Simulation summary

- the reaction CCHCH2CCCHCHC* → CCH2CHC* + CCHCHC* on Ru(0001): rev-vdW-DF2 (remark: this method missed its lab check; close to its periodic image, so may depend on the cell's size) activation energy from the adsorbed reactant 0.86 eV
- bond scission of adsorbed MoOF3 that gives MoOF2* and F* on molybdenum (321): optB88-vdW//rev-vdW-DF2 (remark: the same calculation in rev-vdW-DF2 missed its lab check) activation energy from the adsorbed reactant 0.06 eV